formula, symmetry, case, theory, remark, result
Sn₂VS₆, -, "2D slab, isotropic in-plane strain of -1%", PBEsol, -, spin polarization near the Fermi level 90.99 %; maximum atom-resolved spin moment 0.944 μ_B; elastic strain energy 2.309 meV per atom; average in-plane stress (tensile positive) -0.914 N/m
vanadium ditelluride (VTe₂), -, "2D slab, isotropic in-plane strain of +1%", LDA, -, spin polarization near the Fermi level -9.95 %; elastic strain energy 1.314 meV per atom; average in-plane stress (tensile positive) 0.789 N/m
Ba2TiRuO6, P4/mmm, -, r2SCAN, doubtful, spin polarization near the Fermi level -88.73 %; maximum atom-resolved spin moment 1.124 μ_B
MoTiPb₂O₆, Fm-3m, cell parameters taken from Ba₂TiMoO₆, PBEsol, doubtful, spin polarization near the Fermi level 12.94 %; maximum atom-resolved spin moment 0.302 μ_B
Ni₃CoB₂, C2, -3.6% biaxial strain parallel to (100), PBE, doubtful, spin polarization near the Fermi level -9.04 %
MnPtNi6, Fm-3m, +2.25% uniaxial strain along [001], WC, doubtful, spin polarization near the Fermi level -45.67 %
FeCo₂CSn, P4/mmm, -, PBE, -, spin polarization near the Fermi level -2.13 %; maximum atom-resolved spin moment 1.417 μ_B
AuMn₃La₂Si₄, P-4m2, -, LDA, -, spin polarization near the Fermi level -18.37 %; maximum atom-resolved spin moment 2.416 μ_B
MgNd2Cu2, P4/mbm, "-2.4% biaxial strain in the (001) plane, other dimensions held", PBEsol, -, spin polarization near the Fermi level 82.90 %; maximum atom-resolved spin moment 3.145 μ_B; average in-plane stress (tensile positive) -2.737 GPa
CsCl-type FeCo, -, at p = 15 GPa, PBEsol, doubtful, spin polarization near the Fermi level -58.70 %
AlMn₃B, Pm-3m, at p = 10 GPa, PBE, doubtful, spin polarization near the Fermi level -39.06 %
AlCr₂Ti₂N₃, P6₃mc, -1.5% biaxial strain parallel to (0001), PBE, doubtful: a reported test of magnetic order or of stability may not show what is said of it, spin polarization near the Fermi level 23.58 %; maximum atom-resolved spin moment 2.264 μ_B
MnFePt6, P4/mmm, -, PBEsol, -, spin polarization near the Fermi level -6.58 %; maximum atom-resolved spin moment 3.717 μ_B
Co4B3, C2/c, at 5 GPa, PBEsol, -, spin polarization near the Fermi level -17.02 %; maximum atom-resolved spin moment 0.215 μ_B
Ni₂Pd₄Fe₃Si₃, P-3m1, -, PBE, -, spin polarization near the Fermi level -53.25 %; maximum atom-resolved spin moment 2.800 μ_B
NiCeAs, P6₃/mmc, -, PBEsol, -, spin polarization near the Fermi level 55.63 %; maximum atom-resolved spin moment 0.604 μ_B
SnCdCu₂O₄, P-3m1, at p = 5 GPa, r2SCAN, doubtful, spin polarization near the Fermi level -76.11 %
VGe₃, Pm-3n, uniaxially strained by +1.5% along [111], PBE, doubtful, spin polarization near the Fermi level -37.45 %
Nb₂VTaS₈, -, "2D slab, isotropic in-plane strain of -2.4%", PBE, doubtful, spin polarization near the Fermi level 25.81 %; elastic strain energy 11.78 meV per atom
VSSe, -, 2D slab, r2SCAN, -, spin polarization near the Fermi level 80.70 %
SnRu₂PbO₆, P4/mmm, -, r2SCAN, -, spin polarization near the Fermi level -44.89 %
CrRb₂F₆, Fm-3m, +2% biaxial strain parallel to (001), PBE, -, spin polarization near the Fermi level 100 %; maximum atom-resolved spin moment 1.879 μ_B; elastic strain energy 1.277 meV per atom; average in-plane stress (tensile positive) 0.531 GPa
Ir₂Sr₂O₅, P4/mmm, -, PBEsol, -, spin polarization near the Fermi level -24.44 %; maximum atom-resolved spin moment 0.473 μ_B
copper peroxide (CuO₂), Fd-3m, -, PBE+U, "doubtful: the average over energy may be far from the value at the Fermi level itself, and can even change the other way", spin polarization near the Fermi level 72.19 %
Al₄CoRhMo₂, R-3m, at p = 12 GPa, r²SCAN+rVV10, doubtful, spin polarization near the Fermi level -72.04 %
VHfO₄, Pmn2₁, -, LDA, "doubtful: differences from other cells or methods may come from unequal k-meshes, smearings or other settings", spin polarization near the Fermi level 85.97 %
RuTiSr₂O₆, P4/mmm, at p = 2 GPa, PBE, doubtful, spin polarization near the Fermi level 21.59 %; maximum atom-resolved spin moment 0.369 μ_B
post-perovskite calcium iridate, -, at p = 4 GPa, PBE, -, spin polarization near the Fermi level -11.69 %
nickel (Ni), I4/mmm, -, r2SCAN, doubtful, spin polarization near the Fermi level -72.03 %
NiCo₃Cu₄, P4/mmm, -, PBE, -, spin polarization near the Fermi level -65.19 %; maximum atom-resolved spin moment 1.776 μ_B
SnGa₂Co₆Mn₃, P-3m1, -, PBEsol, "doubtful: the average over energy may be far from the value at the Fermi level itself, and can even change the other way", spin polarization near the Fermi level 55.45 %
PdNi5, R32, spins ferromagnetic, PBE, -, spin polarization near the Fermi level -70.82 %; maximum atom-resolved spin moment 0.700 μ_B